Simulation summary

- amorphous In-Ga oxide (In:Ga = 2:1), In atom (with a share of the trapped electrons; neighbours O at 2.06, 2.11 and 2.13 Å; nearest metal Ga at 2.64 Å; 5.34 Å from the defect) at interstitial H (charge -1; as a hydroxyl; nearest metals In at 2.5 Å, In at 2.7 Å, In at 2.7 Å, In at 2.7 Å and In at 2.8 Å): HSE06 ΔSCF on r2SCAN geometries (remark: not checked against measurements; a learned potential made the glass; metals trap two of the electrons, and in HSE06 such forms are almost never as stable as charge +1; includes a lasting rearrangement of the glass; without the cell's charged background, about 0.2 eV higher per unit of positive charge) In 3d XPS binding energy shift vs. the mean over In atoms in the defect-free film -0.01 eV
- amorphous In-Ga-Zn oxide (In:Ga:Zn = 2:1:2), In atom (with a share of the trapped electrons; neighbours O at 2.09, 2.12, 2.19 and 2.22 Å; nearest metal In at 2.87 Å; 4.29 Å from the defect) at interstitial H (charge -1; as a hydroxyl; nearest metals Zn at 2.5 Å, In at 2.8 Å, In at 3.0 Å, In at 3.1 Å and Zn at 3.2 Å): LAK ΔSCF on r2SCAN geometries (remark: not checked against measurements; a learned potential made the glass; metals trap two of the electrons, and in HSE06 such forms are almost never as stable as charge +1; without the cell's charged background, about 0.2 eV higher per unit of positive charge) In 3d XPS binding energy shift vs. the mean over In atoms in the defect-free film -0.52 eV
- amorphous multicomponent oxide with In, Ga and Zn cations in a mole ratio of 3:1:2, In atom (neighbours O at 2.06, 2.06, 2.11, 2.22 and 2.25 Å; nearest metal Zn at 3.11 Å; 2.53 Å from the defect) at interstitial H (charge +1; as a hydroxyl; nearest metals Zn at 2.5 Å, In at 2.5 Å, In at 2.8 Å, In at 2.9 Å and Ga at 2.9 Å): LAK ΔSCF on r2SCAN geometries (remark: not checked against measurements; a learned potential made the glass; without the cell's charged background, about 0.2 eV higher per unit of positive charge) In 3d XPS binding energy shift vs. the mean over In atoms in the defect-free film 0.61 eV
- amorphous In-Ga-Zn oxide (In:Ga:Zn = 3:2:1), In atom (neighbours O at 2.13, 2.13, 2.14, 2.16, 2.17 and 2.35 Å; nearest metal Ga at 2.98 Å; 2.5 Å from the defect) at interstitial H (charge +1; as a hydroxyl; nearest metals In at 2.5 Å, In at 2.5 Å, In at 2.6 Å, In at 3.1 Å and Ga at 3.3 Å): LAK ΔSCF on r2SCAN geometries (remark: not checked against measurements; a learned potential made the glass; without the cell's charged background, about 0.2 eV higher per unit of positive charge) In 3d XPS binding energy shift vs. the mean over In atoms in the defect-free film 0.02 eV
- non-crystalline In-Zn oxide of metal composition In:Zn = 2:1, In atom (neighbours O at 2.09, 2.10, 2.11, 2.17 and 2.48 Å; H at 1.87 Å; nearest metal Zn at 3.21 Å; 1.87 Å from the defect) at an O vacancy holding two H (charge 0; as two H on metals; the missing O was bonded to 3 In and 1 Zn; nearest metals In at 2.0 Å, In at 2.1 Å, In at 2.4 Å, Zn at 2.7 Å and In at 3.3 Å): HSE06 ΔSCF on r2SCAN geometries (remark: not checked against measurements; a learned potential made the glass) In 3d XPS binding energy shift vs. the mean over In atoms in the defect-free film -0.57 eV
- non-crystalline HfO2 layer over a non-crystalline In3GaZn2O8 underlayer, In atom (bonded to 4 O at 2.17 to 2.31 Å and 1 Zn at 2.65 Å; 1.9 Å from the defect's centre; 1.4 Å into the amorphous In3GaZn2O8 from the interface) at an O vacancy (charge 0; 0.4 Å into the amorphous HfO2 from the interface) in a stack: r2SCAN ΔSCF on HSE06 geometries (remark: atoms' shifts narrowly missed their lab check; one small model of the interface) In 3d chemical shift from the average binding energy in the bulk-like region of the amorphous In3GaZn2O8 in the absence of the defect -0.65 eV
- amorphous In-Ga oxide (In:Ga = 1:2), In atom (with a share of the trapped electrons; neighbours O at 2.15, 2.21, 2.26, 2.41 and 2.58 Å; nearest metal Ga at 2.79 Å; 1.75 Å from the defect) at an O vacancy (charge 0; the missing O was bonded to 2 In and 1 Ga; nearest metals Ga at 1.5 Å, In at 1.8 Å, In at 2.3 Å, Ga at 3.4 Å and Ga at 3.4 Å): HSE06 ΔSCF on r2SCAN geometries (remark: not checked against measurements; a learned potential made the glass) In 3d XPS binding energy shift vs. the mean over In atoms in the defect-free film -0.09 eV
- amorphous In-Ga oxide (In:Ga = 3:1), In atom (neighbours O at 2.02, 2.14, 2.19, 2.22 and 2.26 Å; nearest metal In at 3.18 Å), defect-free, quenched sample 6: LAK ΔSCF on r2SCAN geometries (remark: not checked against measurements; a learned potential made the glass) In 3d XPS binding energy shift vs. the mean over In atoms in the defect-free film 0.35 eV
- amorphous In-Ga-Zn oxide (In:Ga:Zn = 10:1:1), In atom (with a share of the trapped electrons; neighbours O at 2.14, 2.14, 2.17 and 2.20 Å; nearest metal Ga at 2.76 Å; 1.41 Å from the defect) at an O vacancy (charge 0; the missing O was bonded to 2 In, 1 Ga and 1 Zn; nearest metals In at 1.4 Å, Ga at 1.7 Å, In at 2.5 Å, Zn at 2.6 Å and In at 3.5 Å): r2SCAN ΔSCF (remark: not checked against measurements; a learned potential made the glass) In 3d XPS binding energy shift vs. the mean over In atoms in the defect-free film -0.63 eV
- amorphous In2O3, In atom (with a share of the trapped electrons; neighbours O at 2.11, 2.23, 2.23, 2.28 and 2.42 Å; nearest metal In at 3.22 Å; 1.95 Å from the defect) at an O vacancy (charge 0; the missing O was bonded to 4 In; nearest metals In at 1.8 Å, In at 1.9 Å, In at 2.2 Å, In at 2.9 Å and In at 3.5 Å): LAK ΔSCF on r2SCAN geometries (remark: not checked against measurements; a learned potential made the glass; it may ionize in a larger cell) In 3d XPS binding energy shift vs. the mean over In atoms in the defect-free film -0.51 eV
- amorphous multicomponent oxide with In, Ga and Zn cations in a mole ratio of 4:1:1, In atom (with a share of the trapped electrons; neighbours O at 2.12 and 2.16 Å; H at 1.82 Å; nearest metal In at 2.86 Å; 1.44 Å from the defect) at an O vacancy holding one H (charge -1; as H on metal; the missing O was bonded to 3 In; nearest metals In at 1.4 Å, In at 2.2 Å, In at 2.6 Å, In at 3.6 Å and Ga at 3.8 Å): LAK ΔSCF on r2SCAN geometries (remark: not checked against measurements; a learned potential made the glass; metals trap two of the electrons, and in HSE06 such forms are almost never as stable as charge +1; includes a lasting rearrangement of the glass; without the cell's charged background, about 0.2 eV higher per unit of positive charge) In 3d XPS binding energy shift vs. the mean over In atoms in the defect-free film 0.07 eV
- amorphous multicomponent oxide with In, Ga and Zn cations in a mole ratio of 2:3:1, In atom (with a share of the trapped electrons; neighbours O at 2.12, 2.12, 2.13 and 2.16 Å; nearest metal Ga at 3.07 Å; 2.04 Å from the defect) at an O vacancy (charge 0; the missing O was bonded to 2 In and 2 Ga; nearest metals Ga at 1.6 Å, In at 2.0 Å, In at 2.2 Å, Ga at 2.2 Å and Zn at 3.5 Å): HSE06 ΔSCF on r2SCAN geometries (remark: not checked against measurements; a learned potential made the glass) In 3d XPS binding energy shift vs. the mean over In atoms in the defect-free film -0.23 eV
- amorphous In-Ga-Zn oxide (In:Ga:Zn = 5:1:6), In atom (neighbours O at 2.06, 2.15, 2.18 and 2.32 Å; H at 1.81 Å; nearest metal Zn at 3.10 Å; 1.81 Å from the defect) at an O vacancy with one H 2.5 Å away (charge -1; as H on metal; the missing O was bonded to 3 In; the metals nearest to the vacant site are In at 1.9 Å, In at 2.2 Å, In at 2.4 Å, In at 2.5 Å and Ga at 3.6 Å): LAK ΔSCF on r2SCAN geometries (remark: not checked against measurements; a learned potential made the glass; it may ionize in a larger cell; metals trap two of the electrons, and in HSE06 such forms are almost never as stable as charge +1; includes a lasting rearrangement of the glass; without the cell's charged background, about 0.2 eV higher per unit of positive charge) In 3d XPS binding energy shift vs. the mean over In atoms in the defect-free film 0.24 eV
- amorphous In-Ga-Zn oxide (In:Ga:Zn = 1:4:1), In atom (with a share of the trapped electrons; neighbours O at 2.16, 2.21 and 2.30 Å; nearest metal Ga at 2.99 Å; 3.71 Å from the defect) at interstitial H (charge -1; as a hydroxyl; nearest metals Ga at 2.4 Å, Ga at 2.7 Å, In at 2.8 Å, In at 3.0 Å and Ga at 3.1 Å): LAK ΔSCF on r2SCAN geometries (remark: not checked against measurements; a learned potential made the glass; metals trap two of the electrons, and in HSE06 such forms are almost never as stable as charge +1; without the cell's charged background, about 0.2 eV higher per unit of positive charge) In 3d XPS binding energy shift vs. the mean over In atoms in the defect-free film -0.84 eV
- wurtzite GaN, In_Ga-O_N complex, charge +1, atom: In with 3 N at 2.08 to 2.09 Å and 1 O at 2.17 Å, part of the defect: HSE06 ΔSCF on r2SCAN geometries (remark: such values missed their lab check, which had only other elements) In 3d binding energy minus that of indium substituting for gallium in charge state 0 0.90 eV
- non-crystalline Al2O3 layer over a non-crystalline InGaZnO4 underlayer, In atom (bonded to 5 O at 2.15 to 2.32 Å and 1 N at 2.27 Å; bonded to the added N; 1.1 Å into the amorphous InGaZnO4 from the interface) at an O vacancy with added N (charge +1; 0.1 Å into the amorphous InGaZnO4 from the interface) in a stack: HSE06 ΔSCF (remark: atoms' shifts narrowly missed their lab check; one small model of the interface; includes a wider rearrangement of the stack) In 3d chemical shift from the average binding energy in the bulk-like region of the amorphous InGaZnO4 in the absence of the defect 0.03 eV
- monoclinic HfO2 (P2_1/c, monoclinic), In_Hf-Ti_Hf complex, charge -1, atom: In with 7 O at 2.11 to 2.40 Å, part of the defect: PBEsol ΔSCF on r2SCAN geometries (remark: such values missed their lab check, which had only other elements) In 3d binding energy minus that of indium substituting for hafnium in charge state -1 0.12 eV
- non-crystalline In-Zn oxide of metal composition In:Zn = 5:1, In atom (neighbours O at 2.15, 2.23, 2.33, 2.34, 2.51 and 2.56 Å; H at 1.73 Å; nearest metal Zn at 3.29 Å; 1.73 Å from the defect) at an O vacancy with one H 2.8 Å away (charge -1; as H on metal; the missing O was bonded to 3 In; the metals nearest to the vacant site are In at 1.5 Å, In at 1.9 Å, In at 2.3 Å, In at 2.8 Å and In at 3.4 Å): LAK ΔSCF on r2SCAN geometries (remark: not checked against measurements; a learned potential made the glass; metals trap two of the electrons, and in HSE06 such forms are almost never as stable as charge +1; without the cell's charged background, about 0.2 eV higher per unit of positive charge) In 3d XPS binding energy shift vs. the mean over In atoms in the defect-free film -0.03 eV
- amorphous multicomponent oxide with In, Ga and Zn cations in a mole ratio of 2:1:3, In atom (neighbours O at 2.10, 2.12, 2.20 and 2.28 Å; H at 1.79 Å; nearest metal Ga at 3.15 Å; 1.79 Å from the defect) at an O vacancy holding one H (charge -1; as H on metal; the missing O was bonded to 2 In and 2 Zn; nearest metals Zn at 1.7 Å, In at 1.8 Å, Zn at 2.0 Å, In at 2.4 Å and In at 3.5 Å): r2SCAN ΔSCF (remark: not checked against measurements; a learned potential made the glass; it may ionize in a larger cell; metals trap two of the electrons, and in HSE06 such forms are almost never as stable as charge +1; without the cell's charged background, about 0.2 eV higher per unit of positive charge) In 3d XPS binding energy shift vs. the mean over In atoms in the defect-free film -0.10 eV
- amorphous multicomponent oxide with In, Ga and Zn cations in a mole ratio of 5:1:3, In atom (neighbours O at 2.10, 2.13, 2.13, 2.18, 2.27 and 2.31 Å; nearest metal Zn at 3.13 Å), quenched structure 5, no defects: LAK ΔSCF on r2SCAN geometries (remark: not checked against measurements; a learned potential made the glass) In 3d XPS binding energy shift vs. the mean over In atoms in the defect-free film -0.41 eV
- zinc-blende InP (F-43m, cubic), P_In-Se_P complex, charge +1, atom: In with 3 P at 2.52 to 2.55 Å and 1 Se at 2.62 Å, 2.6 Å from the defect: r2SCAN ΔSCF (remark: such values missed their lab check, which had only other elements; one k-point can split like atoms by about 0.3 eV) In 3d core-level shift (CLS) referenced to the ideal bulk crystal 0.30 eV, initial-state component of the indium 3d XPS chemical shift, referenced to the defect-free host 0.27 eV, screening contribution to the In 3d binding-energy shift with respect to the pristine crystal 0.03 eV
- amorphous In-Zn oxide (In:Zn = 1:2), In atom (neighbours O at 2.03, 2.09, 2.11, 2.21 and 2.28 Å; nearest metal Zn at 2.92 Å), defect-free, quenched sample 4: HSE06 ΔSCF on r2SCAN geometries (remark: not checked against measurements; a learned potential made the glass) In 3d XPS binding energy shift vs. the mean over In atoms in the defect-free film -0.04 eV
- amorphous In-Ga oxide (In:Ga = 1:1), In atom (neighbours O at 2.01, 2.12, 2.13, 2.23 and 2.27 Å; nearest metal Ga at 3.37 Å; 2.29 Å from the defect) at an O vacancy (charge +2; the missing O was bonded to 3 In and 1 Ga; nearest metals In at 2.1 Å, Ga at 2.2 Å, In at 2.3 Å, In at 2.6 Å and Ga at 3.4 Å): HSE06 ΔSCF on r2SCAN geometries (remark: not checked against measurements; a learned potential made the glass; without the cell's charged background, about 0.2 eV higher per unit of positive charge) In 3d XPS binding energy shift vs. the mean over In atoms in the defect-free film 0.34 eV
- amorphous multicomponent oxide with In, Ga and Zn cations in a mole ratio of 3:1:1, In atom (with a share of the trapped electrons; neighbours O at 2.03, 2.26 and 2.30 Å; nearest metal Ga at 2.66 Å; 1.45 Å from the defect) at an O vacancy (charge 0; the missing O was bonded to 2 In and 1 Ga; nearest metals In at 1.4 Å, Ga at 1.8 Å, In at 2.9 Å, In at 3.3 Å and Zn at 3.5 Å): r2SCAN ΔSCF (remark: not checked against measurements; a learned potential made the glass; includes a lasting rearrangement of the glass) In 3d XPS binding energy shift vs. the mean over In atoms in the defect-free film 0.19 eV